{"formula": "Ta substituting for Rh at the Σ3 (111)[1-10] symmetric tilt grain boundary in CsCl-type RhAl", "case": "most stable site, one solute atom per 0.61 nm²", "xc": "r2SCAN", "minimum Ta-Al distance from the solute [Å]": 2.76, "minimum Ta-Rh distance from the solute [Å]": 3.11, "Hirshfeld spin moment of the Ta solute [Bohr magnetons]": 0.00, "Voronoi volume VV of solute Ta [Å^3]": 17.0}